KPtF6(11-20) (R-3), film 11.2 angstroms in thickness
functional: DFT (LDA)
work function φ: 8.3 eV

Sc6Zn5Si (Cmmm), (010) surface, 14.0 Å film
functional: DFT (r2SCAN)
work function φ: 4.0 eV

ThNiAl (P-62m), (10-10) surface, 18.0 Å film
functional: hybrid DFT (HSE06)
work function φ: 3.0 eV

Hf2Ti2VSe10 (C2/m), two-dimensional crystal, number of layers: 2
functional: HSEsol
remark: doubtful: this k-mesh is coarse for a metal
work function φ: 6.0 eV

Ti6CN2O3(100) (C2/m), film 12.8 angstroms in thickness
functional: DFT (r2SCAN)
work function φ: 2.2 eV

Sr2YCu3O6, thin (101)-oriented layer, thickness: approx. 11 Å, indexing: ordered cell, substitution: Ag for outermost Cu
functional: HSE12
remark: doubtful: this k-mesh is coarse for a metal
work function φ: 4.0 eV

MgNiSi(100) (P4/nmm), film 3.8 angstroms in thickness
functional: DFT (r2SCAN)
remark: doubtful
work function φ: 4.3 eV

TiPd7Cu4(10-10) (P-3m1), film 3.7 angstroms in thickness
functional: DFT (r2SCAN)
work function φ: 4.7 eV

NbSn3S8 (C2/m), sheet, 2 layers
functional: optB88-vdW
remark: doubtful: the cells may differ in a second way, such as a distortion that only some of them made, so their differences needn't come from the stated change
work function φ: 6.2 eV

NbTi2SiC4 (P3m1), (11-20) surface, 4.9 Å film
functional: DFT (r2SCAN)
work function φ: 3.8 eV

YAg2In, thin (110)-oriented layer, thickness of about 10 Å, with substitution of the outermost Ag by Cu
functional: HSEsol
work function φ: 3.6 eV

Mg2Y3Ag(110) (P4/mmm), film 7.8 angstroms in thickness
functional: hybrid DFT (HSE06)
work function φ: 3.5 eV

LaNi4Si2(101) (I4/mcm), film 5.1 angstroms in thickness
functional: DFT (r2SCAN)
work function φ: 3.4 eV

AgInBi(100) (Immm), film 6.2 angstroms in thickness
functional: HSE03
work function φ: 3.8 eV

V2Ru2Ga (Cmcm), (001) surface, 8.3 Å film
functional: DFT (LDA)
work function φ: 5.0 eV

AuAgIn(110) (I4mm), film 4.5 angstroms in thickness
functional: HISS
remark: doubtful
work function φ: 4.2 eV

ZrTiSi2(100) (Pmn2_1), film 5.6 angstroms in thickness
functional: DFT (LDA)
work function φ: 4.1 eV

Ta4Au(010) (Fmmm), film 9.0 angstroms in thickness
functional: DFT (PBEsol)
work function φ: 4.8 eV

Hf4NO (P21/c), (001) surface, 14.0 Å film
functional: DFT (PBEsol)
work function φ: 3.9 eV

Fe3Pt2Pd, thin (101)-oriented layer, thickness ≈ 10 Å, indexed as {301} in the underlying tetragonal cell, Mn substituted for the outermost Pt
functional: hybrid DFT (HSE06)
work function φ: 4.2 eV

Co3Ni8(100) (C2/m), film 11.3 angstroms in thickness
functional: DFT (PBEsol)
work function φ: 4.8 eV

YNiIn(10-10) (P-62m), film 12.7 angstroms in thickness
functional: DFT (PBEsol)
work function φ: 3.4 eV

L12 AgCu3(111), film 8.6 angstroms in thickness
functional: MS-B86bl
work function φ: 4.6 eV

Rb(001) (I4/mmm), film 5.3 angstroms in thickness
functional: HISS
work function φ: 1.9 eV
experiment: Rb (A2 (bcc), Im-3m): work function 2.13 eV (thermionic emission)

RuRh4Pt4(100) (I4/mmm), film 12.2 angstroms in thickness
functional: hybrid DFT (HSE06)
work function φ: 4.7 eV

AuInSb(110) (F-43m), film 11.8 angstroms in thickness
functional: DFT (r2SCAN)
work function φ: 4.4 eV

LaIr2PdAl4(10-10) (R-3m), film 6.1 angstroms in thickness
functional: DFT (r2SCAN)
work function φ: 3.4 eV

GaSnBi, thin (110)-oriented layer, thickness of about 12 Å, with substitution of the outermost Ga by In
functional: DFT (r2SCAN)
work function φ: 4.0 eV

Ag2Cu2In(11-20) (R-3m), film 10.1 angstroms in thickness
functional: hybrid DFT (HSE06)
work function φ: 4.0 eV

Sc5Au4In(101) (P4/mmm), film 13.2 angstroms in thickness
functional: DFT (r2SCAN)
work function φ: 3.7 eV

Ag2InSe2S(010) (Cc), film 6.2 angstroms in thickness
functional: hybrid DFT (HSE06)
work function φ: 6.2 eV

CaHgSn, (10-10) film, about 8 Å thick, with Cd for the outermost Hg
functional: HISS+SOC
work function φ: 4.1 eV